Simulation summary

crystal & case & method & remark & core-level In 3d5/2 binding-energy shift (relative to the substrate's own line) [eV] \\
\hline
hydroxylated bixbyite In2O3(111), with 3.4 bridging OH per nm² & surface In atom (bonded to 5 O, and to N of the adsorbate; 1.6 Å below the adsorbate-free surface's top heavy atom) beside the adsorbed product of the step O-H* + SiH(NMe2)3 → O-SiH(NMe2)2* + HNMe2, coverage 0.56 per nm² & PBEsol ΔSCF on r2SCAN+rVV10 geometries & its lab check passed, but had no case like this; the product may have lower forms & 0.22 \\